Simulation summary

Compound; Symmetry; System; Functional; Remark; Net spin moment of the cell [μB]; Largest spin moment on one atom [μB]
monoclinic CuZrI₆ (copper zirconium iodide); C2; neutral vacant I site (next to 1 Zr), 32-atom cell; LDA; doubtful: the moment doesn't fit the electron count, so bands are partly filled on this k-mesh; 2.862; 0.257
Cs2MoBr6; Fm-3m; Al substituting for Mo, 1 in 4; HISS; -; 5.019; 1.565
Mg3Cd2Zn3S8; Pm; P substituting for S (site 6 of 8), 1 in 16; r²SCAN; doubtful: the moment doesn't fit the electron count, so bands are partly filled on this k-mesh; 0.778; 0.251
tetragonal Mg₆MnFeO₈ (magnesium manganese iron oxide); P4/mmm; N-for-O substitution (next to 6 Mg), 1 in 16; HISS; -; 1; 4.373